First-principles data

Task: estimate the r²SCAN on r²SCAN+rVV10 geometries result for one N2 molecule in amorphous carbon-doped silicon oxide (SiCOH) with a methyl/Si molar ratio of two thirds (represented by Si27C18O45H54) (closest guest–host pair N···H at 2.52 Å, in one cell's bottleneck centred 1.83 Å from the nearest atom of the glass without the guest) (remark: not checked against measurements; the glass is a bond-switching model; one of the path's saddles is unconfirmed, so the barrier may be too low; the top is approximate, as no saddle converged).
Answer: gas permeation barrier, taken as the maximum insertion energy along the easiest path through the glass with respect to the free gas 0.45 eV and percolation barrier for diffusion through the glass, measured from the deepest site 0.49 eV

Q: What does PBE0-D3(BJ) on r²SCAN+rVV10 geometries give for one CH4 molecule in low-density amorphous SiO2 (remark: not checked against measurements; the glass is a bond-switching model)?
A: The median percolation barrier for permeation through 5 glass cells, each measured from the free gas is 0.09 eV and the activation energy for diffusion, from the most stable site to the top of the easiest path through the glass (median of 5 cells) is 0.45 eV.